In4Se3S (P3m1) was studied in PBE+D3(BJ), where its lattice parameter a equals 3.995 Å and its c lattice constant equals 16.44 Å.

Within r2SCAN meta-GGA, a neutral As vacancy (site 1 of 5) in In2Al3As5 (Cm) (30-atom cell) (remark: doubtful) is found to have a total spin magnetic moment of the cell of 0.334 μB and a maximum spin magnetic moment on a single atom of 0.034 μB.

rhombohedral Sb(0001) surface (film 3.7 angstroms in thickness) was studied in DFT (PBEsol), where its electron affinity equals 4.20 eV.

HfTiN2O (Cc) was studied in DFT (PBE), where its maximum zone-centre phonon frequency ω_max of the modelled cell equals 795.0 1/cm.

YScInN3 (I4mm) was studied in r²SCAN+rVV10, where its average volume per atom equals 12.9 A^3/atom.

Within PBE+D3, Mg2CdZnO4 (Amm2) is found to have a direction-averaged hole mass mh (harmonic mean) of 2.456 mₑ.

Within PBEsol0, anti-Ruddlesden-Popper Ca4P2O is found to have a calculated bandgap of 2.68 eV.

Within r2SCAN meta-GGA, the (010) surface of Ga2AlPAs2 (Cm) (7.9 Å film) is found to have an electron affinity of 4.05 eV.

Within DFT (PBEsol), Al2B3As3P2 (Cm) is found to have an E_form of -0.10 eV atom⁻¹.

Within HSE06 hybrid DFT, a two-dimensional (2D) nanosheet of SnZnSe2 (R3m) (thickness of 2 layers) (remark: doubtful) is found to have an electron affinity of 5.63 eV.

SiGe(010) surface (Cm) (7.9 Å thick hydrogen-passivated film) was studied in DFT (PBEsol), where its surface energy referenced to the bulk and molecular H2 equals 0.268 J/m^2.

Al4GeO8(001) surface (C2/m) (film 15.1 angstroms in thickness) was studied in DFT (PBEsol), where its VBM depth below vacuum equals 6.66 eV.

ZnCd2Mn3Te6 (P312) was studied in DFT (PBE) (remark: not the ground state), where its net spin moment equals 1.17 Bohr magnetons per atom.

Within DFT (PBEsol), ZnNiIn4O8 (F-43m) is found to have a net spin moment of 0.14 Bohr magnetons per atom.

Within DFT-LDA, KAlF4(100) surface (I-4m2) (film 14.6 angstroms in thickness) is found to have a VBM depth below vacuum of 9.22 eV.

Within DFT (PBEsol), a neutral N-site vacancy (site 6 of 6) in GaAlN2 (P3m1) (48 atoms/cell) (remark: doubtful) is found to have a total spin magnetic moment of the cell of 0.250 μB and a maximum spin magnetic moment on a single atom of 0.015 μB.

AuO2(001) surface (I4_1/amd) (film 11.8 angstroms in thickness) was studied in DFT (PBEsol), where its density of electronic states g(E) within roughly 0.2 eV on either side of the Fermi level equals 0.855 states/eV per atom.

VCoSi(110) surface (F-43m) (film 5.7 angstroms in thickness) was studied in DFT-LDA (remark: doubtful: it includes the strain energy of another functional's geometry), where its surface energy γ equals 3.17 J/m^2.

Sn2Si3C4Ge (P3m1) was studied in PET-OMat-S (machine-learned potential), where its E_form equals 0.46 eV atom⁻¹.

TiCrC2(11-20) surface (R-3m) (film 5.9 angstroms in thickness) was studied in DFT (PBEsol) (remark: doubtful), where its density of electronic states g(E) within roughly 0.2 eV on either side of the Fermi level equals 0.591 states/eV per atom.

CsRb3IrCuC4(11-20) surface (P3m1) (film 10.9 angstroms in thickness) was studied in DFT (PBEsol), where its VBM depth below vacuum equals 1.93 eV.

Ir substituting for Ru in RuNiSi4 (P4/mmm) (1 in 4) was studied in revPBE (remark: doubtful: it includes the strain energy of another functional's geometry), where its substitution energy E_sub equals -0.64 eV.

Within r2SCAN meta-GGA, MgHgZnTe3(11-20) surface (P3m1) (film 4.5 angstroms in thickness) is found to have a surface energy γ of 0.22 J/m^2.

Within DFT (PBE), pyrite-type ZnSe2(110) surface (film 4.4 angstroms in thickness) is found to have a VBM depth below vacuum of 5.24 eV.

NbMo5(100) surface (P2/m) (film 11.0 angstroms in thickness) was studied in DFT (PBEsol), where its density of electronic states g(E) within roughly 0.2 eV on either side of the Fermi level equals 0.864 states/eV per atom.

Ni substituting for Co in YCoGa5 (P4/mmm) (1 in 4) was studied in PET-OMat-S (machine-learned potential), where its substitution energy E_sub equals -0.05 eV.

Within MACE-MPA-0 (machine-learned potential), LiNO3 (R-3c) is found to have an E_form of -1.14 eV atom⁻¹. As measured, it has a formation enthalpy of -483.1 kJ/mol (298 K).

Within DFT (PBEsol), a neutral Ni-site vacancy in LaNi2Ge2 (I4/mmm) (25 atoms/cell) is found to have an average outward movement of the atoms coordinating the defect site of -0.069 Å and a maximum host-atom displacement Δr_max of 0.107 Å.

A (10-10) slab of ZnS (≈10-Å-thick layer) was studied in HSE06@PBE, where its VBM depth below vacuum equals 6.84 eV.

Within HSE06 hybrid DFT, CdMnCl4 (C2/m) is found to have a maximum spin magnetic moment on a single atom of 4.578 μB.

Si3C2Sn(11-20) surface (P3m1) (film 7.0 angstroms in thickness) was studied in r2SCAN meta-GGA, where its surface energy γ equals 0.81 J/m^2.

PtSSe (C2/m) was studied in PBE+D3(BJ), where its density of electronic states g(E) within roughly 0.4 eV on either side of the Fermi level equals 0.193 states/eV per atom.